Calculated properties

SnSb₂Te₄, freestanding sheet
functional: WC
E_vac − E_CBM: 4.38 eV

Zn₂AsBr, freestanding sheet
functional: GGA-PBE
remark: doubtful
E_vac − E_CBM: 4.05 eV